DFT results

Calculations on electron-impact polar dissociation of Ru(C2H4) gas to Ru⁻ + C2H4⁺ with CCSD(T)//ωB97X-D3(BJ) (remark: not checked against measurements; an atom's spin-orbit lowering may be too small) yield a thermochemical reaction threshold ΔE(0 K) of 10.89 eV.
Calculations on the gas-phase dissociative ionization e⁻ + Si(OMe)2(OEt) → Si(OMe)2 + OEt⁺ (rearranged) + 2 e⁻ with PBE0-D3(BJ)//ωB97X-D3(BJ) (remark: not checked against measurements) yield a thermochemical reaction threshold ΔE(0 K) of 9.15 eV.
Calculations on the gas-phase dissociative electron attachment e⁻ + MoCl5(NH2) → MoCl5⁻ + NH2 with PBE0-D3(BJ)//ωB97X-D3(BJ) (remark: not checked against measurements) yield a thermochemical reaction threshold ΔE(0 K) of -2.72 eV.
Calculations on dissociative electron attachment to gas-phase WF2Cl2 yielding F⁻ and WFCl2 with PBE0-D3(BJ)//ωB97X-D3(BJ) (remark: not checked against measurements) yield a thermochemical reaction threshold ΔE(0 K) of 1.70 eV.
With PBE0-D3(BJ)//ωB97X-D3(BJ), we obtain for the gas-phase dissociative ionization e⁻ + SnH2(NMe3) → SnH2 + NMe3⁺ + 2 e⁻ (remark: not checked against measurements) a thermochemical reaction threshold ΔE(0 K) of 8.60 eV.
Calculations on OH⁻ formation from AlCl(OH) by gas-phase DEA with loss of neutral AlCl with ωB97M-V//ωB97X-D3(BJ) (remark: not checked against measurements) yield a thermochemical reaction threshold ΔE(0 K) of 1.50 eV.
Calculations on dissociative electron ionisation of an isolated SF2Cl molecule into SF2⁺, atomic chlorine and 2 outgoing electrons with ωB97M-V//ωB97X-D3(BJ) (remark: not checked against measurements) yield a thermochemical reaction threshold ΔE(0 K) of 11.05 eV.
Calculations on the gas-phase ion-pair formation e⁻ + Ni(C2Me2)(CO)3 → Ni(C2Me2)(CO)2⁻ + CO⁺ + e⁻ (C2Me2: 2-butyne) with ωB97M-V//ωB97X-D3(BJ) (remark: not checked against measurements; the double hybrid and the other functionals disagree) yield a thermochemical reaction threshold ΔE(0 K) of 14.63 eV.
With B2GP-PLYP-D3(BJ)//ωB97X-D3(BJ), we obtain for the gas-phase ion-pair formation e⁻ + NMe2Pr → (CH3)2NCH2CH2⁺ (rearranged) + CH3⁻ + e⁻ (parent molecule: N,N-dimethylpropylamine) (remark: not checked against measurements) a thermochemical reaction threshold ΔE(0 K) of 8.35 eV.
Calculations on the gas-phase dissociative electron attachment e⁻ + ZnMe(OSiMe3) → ZnMe + OSiMe3⁻ with B2GP-PLYP-D3(BJ)//ωB97X-D3(BJ) (remark: not checked against measurements) yield a thermochemical reaction threshold ΔE(0 K) of 1.74 eV.
With ωB97M-V//ωB97X-D3(BJ), we obtain for the gas-phase dissociative ionization e⁻ + Ge(NHMe)4 → Ge(NHMe)3 + NHMe⁺ (rearranged) + 2 e⁻ (remark: not checked against measurements) a thermochemical reaction threshold ΔE(0 K) of 9.37 eV.
Calculations on the gas-phase dissociative electron attachment e⁻ + SbOCl3 → SbOCl2⁻ + Cl with B2GP-PLYP-D3(BJ)//ωB97X-D3(BJ) (remark: not checked against measurements) yield a thermochemical reaction threshold ΔE(0 K) of -1.47 eV.
With ωB97M-V//ωB97X-D3(BJ), we obtain for the gas-phase dissociative ionization e⁻ + Nb(NtBu)Br2 → Nb(NtBu)Br⁺ + Br + 2 e⁻ (remark: not checked against measurements) a thermochemical reaction threshold ΔE(0 K) of 11.01 eV.
Calculations on dissociative electron attachment to gas-phase HfCl4(NH3) yielding Cl⁻ and HfCl3(NH3) with B2GP-PLYP-D3(BJ)//ωB97X-D3(BJ) (remark: not checked against measurements) yield a thermochemical reaction threshold ΔE(0 K) of 1.73 eV.
With B2GP-PLYP-D3(BJ)//ωB97X-D3(BJ), we obtain for the gas-phase dissociative electron attachment e⁻ + MoCl(PMe3) → Mo(PMe3)⁻ + Cl (remark: not checked against measurements; spin-contaminated; an electronic state is unsure) a thermochemical reaction threshold ΔE(0 K) of 5.09 eV.
Calculations on electron-impact ion-pair formation from gas-phase MnH(CO)5 giving Mn(CO)5⁺ and H⁻ with r2SCAN-D4//ωB97X-D3(BJ) (remark: not checked against measurements) yield a thermochemical reaction threshold ΔE(0 K) of 9.98 eV.